Within PBEsol on r²SCAN geometries, In migration by the vacancy mechanism in Ti2AlC in P63/mmc (on Al's site, paired with a vacancy of Al) (remark: the same calculation in r2SCAN missed its lab check; diffusion in real samples may be far faster) is found to have a diffusion activation energy at the equilibrium vacancy concentration, bulk Al reference of 3.76 eV.
Within GGA-PBEsol, tetragonal (P42/nmc) HfO2 with Al on 3.12% of the cation sites, Sc on 3.12% of the cation sites and compensating vacancies on 1.56% of the O sites (stress-free, one quasi-random Hf30AlScO63 cell) (remark: the same calculation in r2SCAN+rVV10 missed its lab check; the tetragonal cell is distorted, and is tetragonal only on average) is found to have a mean static relative permittivity at constant strain of 30.6, a smallest principal static relative permittivity, strain-clamped of 20.6, an intermediate principal clamped static permittivity ε^S of 32.9 and a highest principal static relative permittivity at constant strain of 38.4.
H2O2 adsorbed on bare bixbyite Y2O3(111) (coverage 0.52 per nm², intact) was studied in ωB97M-V//r²SCAN+rVV10 (remark: at best metastable, as a reacted form is lower in r2SCAN+rVV10), where its ΔE_ads (negative means binding) equals -1.32 eV.
Within r²SCAN ΔSCF on r²SCAN+rVV10 geometries, an N atom (in C8H25N4Zr; bonded to 2 C and Zr; one of 3 alike) of reacted Zr(NMe2)4 (turned into C8H25N4Zr (with H from the slab, on O)) on dimerized (100) face of Si0.5Ge0.5, each dimer carrying OH on its silicon atom and H on its germanium atom, with the OH groups zigzagging from side to side along the row (0.82 nm⁻² coverage) (remark: not checked against measurements; one random arrangement of the alloy; other products may be lower) is found to have a ΔBE(N 1s) relative to N bound to 2 C and Zr in Zr(NMe2)4(g) of -0.73 eV, a ΔEB(N 1s), initial-state part (vs. N bound to 2 C and Zr in gas-phase Zr(NMe2)4) of 0.26 eV and a final-state (screening) part of the N 1s shift relative to N bonded to 2 C and Zr in gaseous Zr(NMe2)4 of -0.99 eV.
An ordered alloy with Pb substituting for 1 of 16 Mo atoms in Mo in Im-3m, cubic (Mo15Pb (Pm-3m), neutral cell, [100] uniaxial tension with lateral and shear stresses relaxed) was studied in GGA-PBEsol, where its true tensile stress σ at ε = 15% equals 20.3 GPa.
Within r2SCAN meta-GGA, the N-Sc pair (N_i–Sc_Ga) in wurtzite GaN (charge +1, Cs symmetry, atom: the defect's N, with 1 N, 1 Ga and 1 Sc as neighbours) is found to have a largest wavenumber from the one-atom partial Hessian (rest of the lattice frozen) of 1145 cm^-1, an Einstein-oscillator wavenumber ν̃_E for one atom vibrating along its second-stiffest axis in an otherwise rigid lattice of 568 cm^-1 and a lowest principal Einstein frequency of the atom with the rest of the lattice held fixed of 204 cm^-1.
Within HSE06 hybrid DFT, substitutional P on the Si site with added H near the Si2N2O/Si(001) interface (3.5 Å on the silicon side of interface no. 1) (remark: one site in one model; shallow levels aren't counted) is found to have a charge state of lowest formation energy with EF at the silicon valence band edge of 2 e and a q(EF = EC), Si of 1 e.
An O atom (bonded to 2 Si at 1.59 to 1.66 Å with an angle of 149°; 2.7 Å from the defect's centre; 0.7 Å into the amorphous Si4O5N2 from the interface) at a regular Si-Si bond with added F (charge -1; 1.0 Å into the Si from the interface) in a stack of (001)Si/Si4O5N2 structure was studied in PBEsol ΔSCF on HSE06 geometries (remark: atoms' shifts narrowly missed their lab check; one small model of the interface; atoms move off their sites; a bond of the stack has broken), where its O 1s binding energy shift relative to the average inside the defect-free amorphous Si4O5N2 equals -1.62 eV, its initial-state contribution to the O 1s core-level shift relative to the mean line position inside defect-free amorphous Si4O5N2 equals -1.04 eV and its screening contribution to the O 1s binding-energy shift with respect to the average inside the a-Si4O5N2 without the defect equals -0.58 eV.
Pt replacing Zn in ZnTe in F-43m, cubic was studied in G0W0 from r²SCAN + r²SCAN+rVV10 relaxation energies (remark: spin-orbit coupling matters here, and is left out; less sure for a partly filled d or f shell; not converged with the cell's size; not checked against measurements), where its (−1/−2) thermodynamic transition level above the valence band edge equals 1.93 eV.
the gas-phase dissociative electron attachment e⁻ + YCp2(SH) → YCp2 + SH⁻ was studied in B2GP-PLYP-D3(BJ)//ωB97X-D3(BJ) (remark: not checked against measurements), where its reaction threshold energy from thermochemistry at 0 K equals 2.16 eV.
Pt replacing Al in wurtzite AlN in P6_3mc, hexagonal (overall spin moment 3 μB when the defect charge is 0, 2 μB when it is -1) was studied in HSE06 hybrid DFT (remark: such values missed their lab check), where its Franck–Condon shift dFC in charge state 0, from the geometry of charge state -1 equals 0.62 eV, its dimensionless Huang–Rhys coupling constant S for the defect relaxing in charge state 0 from its charge -1 geometry equals 17, its effective vibrational quantum ħΩ at charge 0 along the generalized coordinate Q between charge states 0 and -1 equals 28 meV, its Franck–Condon shift dFC in charge state -1, from the geometry of charge state 0 equals 0.61 eV, its dimensionless Huang–Rhys coupling constant S for the defect relaxing in charge state -1 from its charge 0 geometry equals 16 and its effective vibrational quantum ħΩ at charge -1 along the generalized coordinate Q between charge states 0 and -1 equals 28 meV.
gaseous Nb(O)H(OiPr)2 (name: hydridodiisopropoxooxoniobium) was studied in ωB97M-V//ωB97X-D3(BJ), where its O 2p character of the orbital vacated on vertical ionization equals 69 %, its C 2p character of the orbital vacated on vertical ionization equals 19 %, its H 1s character of the orbital vacated on vertical ionization equals 8 % and its root-mean-square orbital radius r_rms of the electron removed by vertical ionization equals 2.3 angstrom.
A surface Hf atom (bonded to 6 O, and to Cl of the adsorbate; 4.0 Å below the adsorbate-free surface's top heavy atom) beside intact adsorbed Cl2 on amorphous HfO2 bearing 6.7 fluorine atoms per square nanometer (0.84 nm⁻² coverage) was studied in HSE06 ΔSCF on r²SCAN+rVV10 geometries (remark: its lab check passed, but had no case like this; one small patch, and a learned potential made the glass; the surface is metastable, as it has a lower form; its calibration, in a metal, may not carry over; less sure for a transition metal in a compound), where its Hf 4f7/2 core-level binding energy (CLBE, from the surface's pre-adsorption vacuum level, aligned to one measured peak) equals 21.88 eV.
Within harmonic transition-state theory on RPBE//rev-vdW-DF2, cyclo[CCCHCCH(O)CH](ads) → CHCCCHCCHO(ads) on Ir(100) is found to have a log10 of the forward rate constant in s⁻¹ at 200 °C of 7.8, a log10 of the forward rate constant in s⁻¹ at 300 °C of 8.9, a log10 of the forward rate constant in s⁻¹ at 400 °C of 9.7 and a log10 kb(300 °C) in s⁻¹, backward reaction of -6.8.
Within rev-vdW-DF2, Al(CH3)3 adsorbed on Al-terminated γ-TiAl(110) precovered with 3.7 CH3CH(CH3)O per nm² (1.37 nm² cell) (remark: this method missed its lab check on clean surfaces; an adsorbed state may be short-lived; it may split as it lands; the search may have missed a lower arrangement of the layer) is found to have a binding energy to the surface (negative if bound) of -0.37 eV.
Within rev-vdW-DF2, the band of the Hf-Cl stretch of Cl bonded to Hf (mixed with the motion of the slab's own bonds; 3 modes per cell) at the reacting site after the step Al-O-H* + HfCl4 → Al-O-HfCl3* + HCl (earlier: AlMe3 monomer binds at O-H and loses Me as CH4, then H2O replaces the grafted group's Me with OH, releasing CH4 (twice)) on Q³ α-cristobalite SiO2(101) surface (4.9 SiOH nm⁻²) (1.6 nm² surface cell) (remark: such values missed their lab check in r2SCAN+rVV10; the product may have lower forms; less sure, as it couples to atoms that were held) is found to have an intensity-weighted mean harmonic frequency of 352 cm^-1.
Within HSE06 on r²SCAN+rVV10 geometries, Pca2₁ ZrO2 with 6.25% Mg on cation sites, compensated by vacancies on 3.12% of O sites (coherent with the (001) plane of the polar phase at +2% biaxial strain, in its own most stable orientation, one SQS supercell (Zr30Mg2O62)) (remark: not checked against measurements) is found to have a calculated energy band gap (counting any defect levels) of 5.24 eV.
Within harmonic transition-state theory on r²SCAN+rVV10//rev-vdW-DF2, the reaction Pt(CH3)3(Cp)* → Pt(CH3)2(Cp)* + CH3* on Si-terminated PtSi(011) (axes b < a < c) precovered with 3.8 CH3 per nm² (supercell area of 1.58 nm²) (remark: the same calculation in rev-vdW-DF2 missed its lab check on clean surfaces' barriers; the saddle is mainly another motion than the bond's breaking; may be too fast, as any rise to the separated fragments isn't counted) is found to have a log10 of the forward rate constant in s⁻¹ at 200 °C of 3.0, a log10 of the forward rate constant in s⁻¹ at 300 °C of 4.8, a log10 of the forward rate constant in s⁻¹ at 400 °C of 6.1 and a log10 of the reactive sticking coefficient at 300 °C, neglecting site blocking by the layer of 0.0.
Within rev-vdW-DF2, the surface step Cu(CF3C(O)CC(CF3)O)* → Cu* + CF3C(O)CC(CF3)O* on the Al/Cu-terminated η2-CuAl(001) surface (axes b < c < a) (remark: an earlier saddle may be higher) is found to have a Cu-C bond length in the transition state (breaking bond) of 2.61 angstrom, a rigid-slab imaginary frequency at the first-order saddle point, given as a positive number of 18 cm^-1, a net atomic Bader charges summed over the adsorbate in the transition state of -2.41 e and a ZPE correction to Ea,fwd of -0.01 eV.
An O atom (bonded to 1 Ga and 3 Zn; 3.30 Å from the defect) at an O vacancy (charge 0; the missing O was bonded to 4 Zn; nearest metals Zn at 1.6 Å, Zn at 1.7 Å, Zn at 1.7 Å, Zn at 2.0 Å and Zn at 3.1 Å) in amorphous oxide of Ga and Zn in the atomic ratio 1:5 was studied in r2SCAN meta-GGA (remark: such values missed their lab check; a learned potential made the glass), where its ¹⁷O NMR quadrupolar coupling parameter C_Q equals 3.90 MHz and its quadrupole asymmetry parameter η equals 0.78.
Vanadium (V, which isn't a vacancy) on Si's site next to interstitial H in 4H-SiC in P63mc (on the quasi-cubic site of Si, net spin 1 μB at charge +1 and 2 μB at charge 0) was studied in HSE06 + one-dimensional multiphonon theory (remark: other routes probably dominate; such values missed their lab check badly, and real capture can be far faster), where its electron capture cross-section σn at room temperature via direct multiphonon emission, defect charge q = +1 before capture equals 6.4e-22 cm², its electron capture cross-section σn at 150 K via direct multiphonon emission, defect charge q = +1 before capture equals 4.5e-22 cm², its electron capture cross-section σn at 450 K via direct multiphonon emission, defect charge q = +1 before capture equals 1.4e-21 cm², its direct multiphonon electron capture coefficient at room temperature for the defect in charge state +1 equals 1.3e-14 cm³/s and its Ea of the electron capture cross section around 300 K, defect initially in charge state +1 equals 0.03 eV.
the gas-phase dissociative ionization e⁻ + Ta(NMe2) → Ta + NMe2⁺ (rearranged) + 2 e⁻ was studied in PBE0-D3(BJ)//ωB97X-D3(BJ) (remark: not checked against measurements; an atom's spin-orbit lowering may be too small), where its reaction threshold energy from thermochemistry at 0 K equals 9.46 eV.
An O atom (bonded to 4 Zn; 2.41 Å from the defect) at interstitial H (charge -1; as a hydroxyl; nearest metals Zn at 2.5 Å, In at 2.5 Å, Zn at 2.5 Å, In at 2.9 Å and Zn at 3.1 Å) in amorphous oxide of In and Zn in the atomic ratio 2:1 was studied in r2SCAN meta-GGA (remark: not checked against measurements; a learned potential made the glass; it may ionize in a larger cell; metals trap two of the electrons, and in HSE06 such forms are almost never as stable as charge +1; without the cell's charged background, about 0.2 eV higher per unit of positive charge; with the core hole its sign may differ), where its initial-state ΔBE(O 1s) vs. the O mean in the defect-free film equals -0.01 eV and its O 1s binding energy shift without final-state effects, relative to the same atom in the absence of the defect equals 0.10 eV.
Within rev-vdW-DF2 on r²SCAN+rVV10 geometries, one Se atom on free-standing graphene with a single C vacancy whose 3 rim atoms are replaced by N (remark: barely checked against measurements) is found to have a binding energy at the most stable site (relative to the free atom, positive if bound) of 1.94 eV.
A Zn atom (bonded to 4 O; 3.31 Å from the defect) at an O vacancy (charge 0; the missing O was bonded to 1 Ga and 3 Zn; nearest metals Ga at 1.4 Å, Zn at 1.7 Å, Zn at 1.7 Å, Zn at 2.3 Å and Zn at 3.3 Å) in a-InGaZnO (In:Ga:Zn = 1:1:2) was studied in LAK on r²SCAN geometries (remark: such values missed their lab check; a learned potential made the glass), where its zinc-67 quadrupolar coupling C_Q equals -22.7 MHz.
gaseous BMe(NMe2)2 (name: bis(dimethylamino)(methyl)borane) was studied in binary-encounter-Bethe (BEB) theory on G0W0 levels//ωB97X-D3(BJ) (remark: not checked against measurements), where its 50 eV total electron ionisation (EI) cross-section equals 21.3 Å², its 70 eV total electron ionisation (EI) cross-section equals 22.5 Å², its 100 eV total electron ionisation (EI) cross-section equals 21.9 Å², its 200 eV total electron ionisation (EI) cross-section equals 17.2 Å², its 500 eV total electron ionisation (EI) cross-section equals 10.1 Å² and its 1000 eV total electron ionisation (EI) cross-section equals 6.08 Å².
Within r²SCAN ΔSCF on r²SCAN+rVV10 geometries, an O atom (in a molecule with no bond to the surface; bonded to C; one of 6 alike) of intact adsorbed dicobalt hexacarbonyl tert-butylacetylene on hydroxylated alpha-phase Al2O3 (0001) with 15.3 × 10¹⁴ bridging OH groups per cm² (0.73 nm⁻² coverage) (remark: its lab check passed, but had no case like this) is found to have an initial-state O 1s chemical shift referenced to the substrate signal of 4.40 eV.
Within r2SCAN meta-GGA, the 16 O atoms (those within 4 Å of the defect) at an O vacancy with one H 2.1 Å away (charge -1; as H on metal; the missing O was bonded to 3 In; the metals nearest to the vacant site are In at 1.7 Å, In at 1.8 Å, In at 2.2 Å, In at 3.6 Å and In at 3.9 Å) in amorphous oxide of In and Zn in the atomic ratio 5:1 (remark: not checked against measurements; a learned potential made the glass; the structure isn't a minimum in HSE06; metals trap two of the electrons, and in HSE06 such forms are almost never as stable as charge +1; without the cell's charged background, about 0.2 eV higher per unit of positive charge) is found to have an average initial-state O 1s core-level binding energy shift relative to the same atoms in the defect-free structure of 0.00 eV.
An F atom (bonded to Pt of the surface; one of 2 alike) of reacted NF3 (split into FN (on Pt) and 2 × F (on Pt)) on adsorbate-free Pt (111) facet (0.94 nm⁻² coverage) was studied in RPBE ΔSCF on r²SCAN+rVV10 geometries (remark: not checked against measurements; other products may be lower), where its F 1s binding energy shift relative to F bonded to N in gas-phase NF3 (work function of the adsorbate-free surface added) equals -7.62 eV.
Within r²SCAN+rVV10, Al,Nb-codoped polar orthorhombic HfO2 (Pca2₁) with 6.25% Al and 6.25% Nb on the cation sites (coherent with the (001) plane of the polar phase at +2% biaxial strain, in its own most stable orientation, one SQS supercell (Hf28Al2Nb2O64)) is found to have a mean Bader charge on Al atoms of 2.60 e, a mean Bader charge on Hf atoms of 2.73 e, a mean Bader charge on Nb atoms of 2.88 e and a mean Bader charge on O atoms of -1.37 e.
An Al interstitial in α-Ga2O3 in R-3c, rhombohedral (q = +3, defect density 1×10²⁰ cm⁻³, without phonon-carrier scattering) was studied in HSE06 (partly with r²SCAN force constants) + T-matrix and Boltzmann transport (remark: the same calculation in r2SCAN missed its lab check on dopants that give free carriers; the defect's scattering is probably a little low), where its lattice thermal conductivity perpendicular to the c axis at room temperature equals 10.5 W m⁻¹ K⁻¹ and its κph(300 K) along c equals 11.9 W m⁻¹ K⁻¹.
the reactant complex of the gas-phase ligand exchange Al(CH3)F2 + Al(CH3)3 → Al(CH3)2F + Al(CH3)2F (spin singlet) was studied in PW6B95-D3(BJ)//ωB97X-D3(BJ) (remark: not checked against measurements), where its ΔH_298 with respect to the isolated reactants equals -92.5 kJ/mol.